compound  space group  method  mean atomic volume [A^3/atom]
InBiV2O8  I-4m2  HSE06 hybrid DFT  13